With r²SCAN+SOC, we obtain for Mg3Y2Au4 in P-3m1 (remark: doubtful: it includes the strain energy of another functional's geometry) a formation enthalpy of -0.72 eV atom⁻¹.

With r²SCAN+D4, we obtain for a neutral vacancy on the As sublattice (site 2 of 3) in rhombohedral GaAl6P4As3 in R3m, #160 (42-atom simulation cell) (remark: doubtful) a total magnetization of the cell of 1 Bohr magnetons.

Calculations on a neutral P-on-As antisite in In3PAsSb in P-4m2 (24-atom cell, from the pure elements) with r²SCAN+rVV10 yield an E_f of 0.08 eV.

With AM05, we obtain for a neutral vacancy on the Sb sublattice in hexagonal SrPtSb in P-6m2, #187 (vs. pure elements, 24 atoms/cell) an E_f of 3.08 eV.

With r²SCAN+D3(BJ), we obtain for monoclinic Al3InSe4 in Cm, #8 a D_calc of 4.091 g/cm³, an avg. NN distance rNN of 2.455 Å, a cell length a of 33.81 Å, a unit-cell parameter b of 3.801 Å, a c-axis length of 6.588 Å and a conventional-cell β of 101.1 deg.

Calculations on Co-site Cu in tetragonal CoPtO4 in I41md, #109 (1 of 4 replaced) with DFT-r2SCAN yield a ΔE_sub of 2.07 eV.

With DFT-r2SCAN, we obtain for the cubic CaPtP (001) surface in P213, #198 (9.3-Å-thick slab) a surface energy γ of 1.06 J m-2.

With DFT-PBEsol, we obtain for a (11-20) film of ScInS2 (about 7 Å thick (on the ordered crystal's own axes), with O for the outermost S) an avg. NN distance rNN of 2.175 Å, a thickness between the outermost atoms of 5.483 Å and a substituent–host nearest-neighbor distance in the film of 1.974 Å.

Calculations on tetragonal LaZrSi in P4/nmm, #129 with PET-MAD-S 1.6 (machine-learned potential) yield an atomic volume of 24.8 Å^3/atom.

Calculations on the tetragonal SrRuIrSi2 (100) surface in I-4m2, #119 (10.4-Å-thick slab) with HSEsol yield a work function of 3.96 eV.

Calculations on a neutral vacancy on the Te sublattice (site 5 of 5) in trigonal Mo2V2S3Te5 in P3m1, #156 (36-atom simulation cell) with r²SCAN+rVV10 yield an average outward relaxation of the first-neighbor shell around the defect of 0.265 Å and a greatest distance moved by any host atom of 1.131 Å.

With DFT-r2SCAN, we obtain for Y3AuZn2AlGa2 in Amm2 an atomic volume of 20.1 Å^3/atom.

Calculations on Cu-site Cd in trigonal Cu2Al3 in P-3m1, #164 (1 of 12 replaced) with LAK (remark: doubtful: it includes the strain energy of another functional's geometry) yield a ΔE_sub of 2.31 eV.

With DFT-r2SCAN, we obtain for hcp Al a cell length a of 2.820 Å and a c-axis length of 4.637 Å.

Calculations on LiAuS2 in C2/m with DFT-HSE06 yield a calculated smallest direct gap of 1.831 eV.

Calculations on the tetragonal Nb2TiMoC4 (100) surface in I-4m2, #119 (11.0-Å-thick slab) with DFT-HSE06 yield a work function of 3.73 eV.

With vdW-DF-C09, we obtain for AgCuAu2Sn2 in Cmme a DOS near EF (about ±0.4 eV) of 0.321 states/eV per atom.

With DFT-r2SCAN, we obtain for a neutral vacancy on the Pt sublattice in triclinic Pt2Au13 in P-1, #2 (30-atom simulation cell) an average outward relaxation of the first-neighbor shell around the defect of -0.035 Å and a greatest distance moved by any host atom of 0.086 Å.

With DFT (LDA), we obtain for rhombohedral V3Mo3Sb2 in R32, #155 (remark: doubtful: it includes the strain energy of another functional's geometry) a formation enthalpy of -0.13 eV atom⁻¹.

With r²SCAN+D4, we obtain for a neutral vacancy on the S sublattice (next to 1 Bi, 2 In and 1 Zn) in orthorhombic ZnBiInS4 in Imma, #74 (vs. pure elements, 28 atoms/cell) (remark: doubtful: it includes the strain energy of another functional's geometry) an E_f of 2.16 eV.

With DFT-r2SCAN, we obtain for alpha-PbO2-type GeO2 in Pbcn an electron effective mass m* of 0.24 m₀.

With HSE03, we obtain for the orthorhombic Hf2Nb2CN2 (100) surface in Imm2, #44 (8.8-Å-thick slab) a calculated band gap of 0.00 eV.

With MS2, we obtain for Te-site Ir (3-fold site) in tetragonal Ga2Te5 in I4/m, #87 (1 of 20 replaced) (remark: doubtful: it includes the strain energy of another functional's geometry) a ΔE_sub of 2.57 eV.

With DFT-r2SCAN, we obtain for the (11-20) surface of ZnAlAsSe in R3m (8.0 Å film) a surface energy γ of 0.63 J m-2.

With DFT-r2SCAN, we obtain for triclinic NaPSe3 in P-1, #2 a hole effective mass mh* harmonically averaged over directions of 0.621 m₀.

With DFT-r2SCAN, we obtain for tetragonal Zr4TaN4 in I4/m, #87 a cell length a of 7.087 Å, a c-axis length of 4.638 Å, a D_calc of 8.582 g/cm³, an avg. NN distance rNN of 2.215 Å and a shortest nearest-neighbor distance of 2.205 Å.

Calculations on monoclinic FeCoPt4Ni3 in Cm, #8 with BEEF-vdW yield a DOS near EF (about ±0.4 eV) of 1.128 states/eV per atom, an electron spin polarization in an energy window around EF of -45.64 % and a maximum spin magnetic moment on a single atom of 2.988 Bohr magnetons.

Calculations on the orthorhombic BaAg2HfSe4 (001) surface in I222, #23 (8.5-Å-thick slab) with DFT-HSE06 yield a CBM depth below vacuum of 3.42 eV.

With DFT-r2SCAN, we obtain for the tetragonal Ir3PtGa4 (110) surface in P4/mmm, #123 (10.3-Å-thick slab) a DOS near EF (about ±0.2 eV) of 0.321 states/eV per atom.

Calculations on a neutral vacancy on the In sublattice in orthorhombic Sr3InO in Pmma, #51 (vs. pure elements, 30 atoms/cell) with SOGGA (remark: doubtful: it includes the strain energy of another functional's geometry) yield an E_f of 1.14 eV.

Calculations on triclinic HgZn3SSe3 in P1, #1 with DFT (LDA) yield a calculated largest gap near EF of 0.340 eV and a calculated HOMO-LUMO gap of 0.340 eV.

Calculations on ZrTaRu in I4mm with DFT-PBEsol yield a formation enthalpy of -0.36 eV atom⁻¹.